- isolated Ru adatom at the A-type step (square microfacet) of Cu(111): DFT (PBEsol) (remark: the same calculation in r2SCAN+rVV10 missed its lab check on metal adatoms; the adatom is metastable, as it's lower once it enters or rearranges the surface) adsorption energy of the adatom attached to the step from the lower terrace, free-atom reference (negative = bound) -5.190 eV